Calculated properties

When CaSbSe3 (space group R-3) is calculated with PBE+D3(BJ), the heat of formation is -0.8 eV per atom.
We ran PBE on In2GaAs3 (space group C2221) and found that its heat of formation is -0.3 eV per atom.